First-principles data

AuAgIn intermetallic in I4mm, No. 107, (110) surface plane, 6.7 Å thick film
functional: HSE06 hybrid DFT
remark: doubtful
work function: 4.23 eV

zirconium titanium carbide Zr5TiC6 in C2/m, No. 12, (100) surface plane, 6.9 Å thick film
functional: r2SCAN meta-GGA
work function: 3.56 eV

(110)-oriented MoGeSi surface in P4/mmm, No. 123, 6.9 Å thick film
functional: DFT-LDA
work function: 4.35 eV

TaRuAu in I4mm, (110) surface, 11.7 Å film
functional: DFT (PBEsol)
work function: 4.88 eV

titanium tungsten silicide Ti2WSi2 in P4/mbm, No. 127, (100) surface plane, 9.7 Å thick film
functional: HSE06 hybrid DFT
work function: 4.35 eV

BaLaAu2Sn2 intermetallic in P-3m1, No. 164, (11-20) surface plane, 4.8 Å thick film
functional: r2SCAN meta-GGA
work function: 3.33 eV

NiCu2Sn4 intermetallic in C2/m, No. 12, (001) surface plane, 5.1 Å thick film
functional: HSE12
remark: doubtful
work function: 4.41 eV

nickel silicide NiSi, (001) thin film, thickness ~8 Å, Pt replacing the outermost Ni atoms
functional: DFT (PBEsol)
work function: 4.77 eV

Au3Sn4, (100) film, about 8 Å thick (on the ordered crystal's own axes)
functional: DFT (PBEsol)
work function: 4.36 eV

BaZnIn3 intermetallic in I4mm, No. 107, (100) surface plane, 9.4 Å thick film
functional: r2SCAN meta-GGA
work function: 3.58 eV

NbAu2Zn3 intermetallic in P4/mmm, No. 123, (110) surface plane, 8.1 Å thick film
functional: HISS
work function: 4.43 eV

Sc2IrAl intermetallic in P4/mmm, No. 123, (110) surface plane, 9.3 Å thick film
functional: r2SCAN+rVV10
work function: 4.09 eV

BaAu2Ga2 intermetallic in I4/mmm, No. 139, (100) surface plane, 4.5 Å thick film
functional: HSE06 hybrid DFT
work function: 3.57 eV

barium copper selenide BaCuSe2, (001) thin film, about 9 Å thick, orientation given in the ordered crystal's axes, with tellurium in place of the outermost selenium
functional: HISS
work function: 6.02 eV

Mg2NiGa3 intermetallic, (010) thin film, about 8 Å thick, orientation given in the ordered crystal's axes, with cadmium in place of the outermost magnesium
functional: DFT-LDA
work function: 4.29 eV

Ag7Al3 in Pmm2, (110) surface, 7.1 Å film
functional: r2SCAN+D3(BJ)
work function: 4.48 eV

Ca2Zn3 in Immm, (100) surface, 4.4 Å film
functional: BLYP
work function: 1.77 eV

ScPtNiSn in F-43m, (110) surface, 4.5 Å film
functional: DFT (PBEsol)
work function: 3.92 eV

(010)-oriented Sc6Te3SeS2 surface in C2/m, No. 12, 5.8 Å thick film
functional: HSE12s
work function: 3.02 eV

NbW2 intermetallic in P-3m1, No. 164, (10-10) surface plane, 11.7 Å thick film
functional: r2SCAN meta-GGA
work function: 4.20 eV

YPd7Si2 in I4/mmm, (100) surface, 8.0 Å film
functional: r2SCAN+D3(BJ)
work function: 4.38 eV

titanium tungsten boride TiWB2 in Pmc21, No. 26, (010) surface plane, 4.5 Å thick film
functional: MS-PBEl
work function: 4.30 eV

Pt2Ag5 intermetallic, (100) thin film, approximately 9 Å thick, {310} in cubic notation
functional: r2SCAN meta-GGA
work function: 4.93 eV

HfZrCuSi4 in Cmcm, (001) surface, 3.7 Å film
functional: r2SCAN meta-GGA
work function: 4.36 eV